Calculated properties

[dielectric-dependent r²SCAN hybrid on r²SCAN geometries] Si (space group Fd-3m), interstitial Fe at the 90° Shockley partial, Burgers vector 1/6⟨112⟩, line along ⟨110⟩, glide plane (111), core structure: glide set, with the double-period reconstruction, one defect per 15.4 Å of line (remark: the same calculation in r2SCAN missed its lab check): defect–dislocation binding energy for q = +1, positive for attraction = 0.18 eV
[HSE06 on r²SCAN geometries] SiC (space group P6_3mc, hexagonal), substitutional As on the Si site at the Si-core 30° Shockley partial in the basal plane, 4H polytype, Burgers vector 1/3⟨1-100⟩, line along ⟨11-20⟩, glide plane (0001), core structure: glide set, with its core atoms paired along the line, one defect per 12.3 Å of line (remark: the same calculation in r2SCAN missed its lab check in Si): defect–dislocation binding energy for q = +1, positive for attraction = 0.76 eV
[r²SCAN] GaAs (space group F-43m), interstitial Cu at the As core of the 30° Shockley partial, Burgers vector 1/6⟨112⟩, line along ⟨110⟩, glide plane (111), core structure: glide set, with its core atoms paired along the line, one defect per 16.0 Å of line (remark: this method missed its lab check in Si; includes the potential of a charged line, which depends on the cell): E_b to the dislocation (E_b > 0 attractive), E_F at midgap, q_core = -1, q_bulk = +1 = 1.32 eV
[GGA-PBEsol] W (space group Im-3m), Pd on W's site at the 1/2⟨111⟩ 71° mixed dislocation, Burgers vector 1/2⟨111⟩, line along ⟨111⟩, glide plane (110), one defect per 8.2 Å of line (remark: the same calculation in r2SCAN missed its lab check): binding energy to the dislocation (positive = attractive) = 1.12 eV
[RPBE on PBEsol geometries] Mo (space group Im-3m, cubic), 1/2⟨111⟩ screw dislocation with an Cl interstitial, slip vector 1/2⟨111⟩, line sense along ⟨111⟩, one defect per 8.1 Å of dislocation length (remark: the same calculation in r2SCAN missed its lab check in other metals): binding energy to the dislocation (positive = attractive) = 3.23 eV